Simulation summary

Task: estimate the DFT (r2SCAN) result for RuAl (Pm-3m, cubic) (fully relaxed (112)[-1-11] shear deformation).
Answer: minimum phonon frequency over q-points commensurate with a small supercell at a shear strain of 14% (excluding acoustic modes at Γ, imaginary given as negative) 2.38 THz and minimum phonon frequency over q-points commensurate with a small supercell at a shear strain of 21% (excluding acoustic modes at Γ, imaginary given as negative) 0.60 THz

Task: estimate the harmonic transition-state theory on r2SCAN+rVV10//rev-vdW-DF2 result for SiI(CH3)3* dissociation into SiI(CH3)2* and CH3* on Cu(111) (remark: the same calculation in rev-vdW-DF2 missed its lab check on barriers; only an estimate, as no saddle converged).
Answer: log10 kf(200 °C) in s⁻¹ 1.9, log10 kf(300 °C) in s⁻¹ 3.6, log10 kf(400 °C) in s⁻¹ 4.8 and log₁₀ of the surface reaction probability per collision from the gas phase at 300 °C -5.4

Q: What does HSE06 on r2SCAN+rVV10 geometries give for zinc blende Al0.83Sc0.17N with La on 12.5% of the cation sites (stress-free, one quasi-random Al34Sc8La6N48 cell) (remark: not checked against measurements)?
A: The ΔEv relative to wurtzite (anion alignment) is -0.20 eV and the conduction band minimum relative to that of the wurtzite phase, anion-aligned is -0.28 eV.

Task: estimate the detailed balance with unit sticking on r2SCAN+rVV10//rev-vdW-DF2 result for CH2CHOH/Pt(111) (remark: the same calculation in rev-vdW-DF2 missed its lab check on binding energies).
Answer: log10 of the desorption rate constant in s⁻¹ at 200 °C -1.1, log10 of the desorption rate constant in s⁻¹ at 300 °C 2.1 and log10 of the desorption rate constant in s⁻¹ at 400 °C 4.3